1. ZrTaNbN in P4mm, m/n superlattice, m = 1, n = 1: BEEF-vdW (remark: doubtful: it includes the strain energy of another functional's geometry) formation enthalpy -0.80 eV atom⁻¹
2. Hf2TaNbMn4 in P4/mmm, m/n superlattice, m = 1, n = 1: PET-OMat-S (machine-learned potential) C44 49.10 GPa, ν_VRH 0.328, polycrystalline longitudinal sound velocity 4.778 km/s, transverse acoustic velocity vT in polycrystalline form 2.415 km/s, θD from the mean sound velocity 326.5 K
3. CsRbCaMgSb2 in Pm, m/n superlattice, m = 2, n = 2: GGA-PBEsol shear modulus (VRH average) 11.24 GPa, E_Hill 28.43 GPa, ν_VRH 0.265, polycrystalline longitudinal sound velocity 3.004 km/s, transverse acoustic velocity vT in polycrystalline form 1.699 km/s, θD from the mean sound velocity 168.2 K
4. Y2Pt4PbGe in P-6m2, 2 + 2 superlattice: optB88-vdW (remark: doubtful: it includes the strain energy of another functional's geometry) formation enthalpy -0.87 eV atom⁻¹